Computed values

LaW2Ge2C (space group P4/mmm) by HSE → density of electronic states g(E) within roughly 0.4 eV on either side of the Fermi level 0.301 states/eV per atom, highest Γ-point phonon frequency of the simulation cell 752.7 cm⁻¹
orthorhombic LaCoNiAs2 (space group F222) by GGA-PBEsol → density of electronic states g(E) within roughly 0.4 eV on either side of the Fermi level 0.835 states/eV per atom, near-EF spin polarization -23.95 %, largest on-site spin moment 0.524 Bohr magnetons
rock-salt HfN by vdW-DF2 → density of electronic states g(E) within roughly 0.4 eV on either side of the Fermi level 0.332 states/eV per atom
orthorhombic Al3CuNi2 (space group Imma) by HSE → density of electronic states g(E) within roughly 0.4 eV on either side of the Fermi level 0.300 states/eV per atom, isotropic shear modulus μ (Hill approximation) 65.32 GPa, Young's modulus (Voigt–Reuss–Hill average) 167.6 GPa, highest Γ-point phonon frequency of the simulation cell 380.9 cm⁻¹, mixing energy relative to AlCu and AlNi in the P6/mmm structure -8.298 meV atom⁻¹, Hill-averaged Poisson ratio 0.283
HfZr2Ta3Mn6 (space group Cmmm) by GGA-PBEsol (remark: doubtful: it relaxed to a cell whose proportions differ from the given one's by over 8%) → density of electronic states g(E) within roughly 0.4 eV on either side of the Fermi level 0.861 states/eV per atom, near-EF spin polarization -16.37 %, isotropic shear modulus μ (Hill approximation) 84.49 GPa, Young's modulus (Voigt–Reuss–Hill average) 223.1 GPa, highest Γ-point phonon frequency of the simulation cell 271.1 cm⁻¹, largest on-site spin moment 0.273 Bohr magnetons
tetragonal Pt2AlGaGe2 (space group P-4m2) by AM05 (remark: doubtful) → density of electronic states g(E) within roughly 0.4 eV on either side of the Fermi level 0.348 states/eV per atom
Sc2NbPt6Ni3 (space group C2/m) by LDA → density of electronic states g(E) within roughly 0.4 eV on either side of the Fermi level 0.507 states/eV per atom
trigonal Ba3Sc2ZrO9 (space group P-3m1) by LDA → density of electronic states g(E) within roughly 0.4 eV on either side of the Fermi level 0.812 states/eV per atom
trigonal Mo2IrAl9 (space group P312) by vdW-DF-C09 → density of electronic states g(E) within roughly 0.4 eV on either side of the Fermi level 0.331 states/eV per atom
monoclinic Sr2Au4ZnAgAl4 (space group C2/m), at 0.5 gigapascals by GGA-PBEsol → density of electronic states g(E) within roughly 0.4 eV on either side of the Fermi level 0.340 states/eV per atom
Fe6SnPb5 (space group Imm2) by r²SCAN → density of electronic states g(E) within roughly 0.4 eV on either side of the Fermi level 0.544 states/eV per atom, near-EF spin polarization -25.67 %, highest Γ-point phonon frequency of the simulation cell 227.6 cm⁻¹, largest on-site spin moment 2.827 Bohr magnetons, mixing energy relative to FeSn and FePb in the P6/mmm structure 2.636 meV atom⁻¹
Sr6Mg3ZnCu2 (space group Cmmm) by HSE → density of electronic states g(E) within roughly 0.4 eV on either side of the Fermi level 0.741 states/eV per atom, isotropic shear modulus μ (Hill approximation) 11.75 GPa, Young's modulus (Voigt–Reuss–Hill average) 29.97 GPa, highest Γ-point phonon frequency of the simulation cell 162.6 cm⁻¹, mixing energy relative to Sr2MgZn and Sr2MgCu in the P4/mmm structure 4.963 meV atom⁻¹, Hill-averaged Poisson ratio 0.276
monoclinic ordered Zr0.5Ti0.5Te2 (space group P2/m) by r2SCAN+D3(BJ)-ATM+SOC → density of electronic states g(E) within roughly 0.4 eV on either side of the Fermi level 0.409 states/eV per atom
triclinic TaMo5 (space group P-1) by r²SCAN → density of electronic states g(E) within roughly 0.4 eV on either side of the Fermi level 0.490 states/eV per atom, highest Γ-point phonon frequency of the simulation cell 261.4 cm⁻¹
tetragonal MoGaSb (space group I4mm) by vdW-DF → density of electronic states g(E) within roughly 0.4 eV on either side of the Fermi level 0.337 states/eV per atom
orthorhombic Zr2As2TeSe (space group Imm2) by rev-vdW-DF2 → density of electronic states g(E) within roughly 0.4 eV on either side of the Fermi level 0.215 states/eV per atom